Calculated properties

| Crystal | Symmetry | Theory | CBM effective mass [m_e] |
|---|---|---|---|
| cubic SnNiLuLi | F-43m | MS0 | 0.67 |
| tetragonal YLaAg2S4 | I-4m2 | r2SCAN | 0.28 |